Computed values

alpha-N4Si3, platinum in an interstitial position; r²SCAN with HSE06 band edges (remark: a lower state may be missing; spin-orbit coupling matters here, and is left out; less sure for a partly filled d or f shell; an unsure finite-size correction; the host's gap may be too narrow); transition level above valence band (+2/+1) 1.19 eV; transition level below conduction band (+2/+1) 4.95 eV
monoclinic HfO2 (P21/c), B on O's site, on the 4e site with 3 Hf + 1 O neighbours at a mean 2.19 Å; HSE06 (remark: the host's gap may be too narrow); transition level above valence band (+3/+1) 3.69 eV; transition level below conduction band (+3/+1) 2.00 eV; transition level above valence band (-1/-3) 4.82 eV; transition level below conduction band (-1/-3) 0.86 eV
4H-SiC (P63mc), Cd on Si's site, on the hexagonal site of Si, net spin 1 μB at charge -1 and 0 μB at charge -2; HISS (remark: this method missed its lab check); transition level above valence band (-1/-2) 1.67 eV; transition level below conduction band (-1/-2) 2.01 eV
Cl on S's site in free-standing monolayer 2H-WS2; r²SCAN+rVV10 with spin–orbit coupling (remark: such values missed their lab check); transition level above valence band (+1/0) 1.07 eV; transition level below conduction band (+1/0) 0.65 eV; transition level relative to the vacuum level (+1/0) -4.66 eV; transition level above valence band (0/-1) 1.92 eV; transition level below conduction band (0/-1) -0.21 eV; transition level relative to the vacuum level (0/-1) -3.80 eV
c-Si, antimony–vacancy pair (Sb_{Si}–V_{Si}), spin magnetic moments of 1 and 0 μB in charge states 0 and -1, respectively, metastable in charge state 0; r2SCAN (remark: the spin is unsure; may be a broken-symmetry spin state; it has rearranged away from the named sites; this method missed its lab check); transition level above valence band (0/-1) 0.52 eV; transition level below conduction band (0/-1) 0.25 eV